Ga4SeTe3, 2D form / PBEsol+D3(BJ) (remark: doubtful: it includes the strain energy of another functional's geometry) / alloy formation energy referenced to the corresponding GaTe and GaSe sheets: 13.10 meV/atom
Ga6Se5Te, 2D form / r2SCAN meta-GGA / alloy formation energy referenced to the corresponding GaTe and GaSe sheets: 6.833 meV/atom
Ga4Se3Te, 2D form / PBEsol+D3(BJ) (remark: doubtful: it includes the strain energy of another functional's geometry) / alloy formation energy referenced to the corresponding GaTe and GaSe sheets: 13.67 meV/atom